1. AlB2-type B$_{2}$V: r2SCAN meta-GGA λ$_{ep}$⟨(ħω)²⟩ in r²SCAN, including any correction for spin–orbit coupling 903 meV², r2SCAN logarithmically averaged phonon energy ħω_log, with the spin-orbit coupling correction if any 43.9 meV, J$_{d}$ (clean limit) 0.00 MA/cm²
2. tetragonal AsBiPd$_{5}$ in P4/mmm, no. 123: Eliashberg theory (on r2SCAN's linear response, with PBEsol's spin-orbit correction) λ$_{ep}$⟨(ħω)²⟩ in r²SCAN, including any correction for spin–orbit coupling 90 meV², ω$_{log}$ 8.3 meV
3. TiW3 in Fm-3m: Eliashberg theory (on r2SCAN's linear response, with PBEsol's spin-orbit correction) λ$_{ep}$⟨(ħω)²⟩ in r²SCAN, including any correction for spin–orbit coupling 180 meV², r2SCAN logarithmically averaged phonon energy ħω_log, with the spin-orbit coupling correction if any 18.3 meV
4. cubic Ga$_{12}$Mo in Im$\bar{3}$m, no. 229: r2SCAN meta-GGA λ$_{ep}$⟨(ħω)²⟩ in r²SCAN, including any correction for spin–orbit coupling 65 meV², ω$_{log}$ 14.7 meV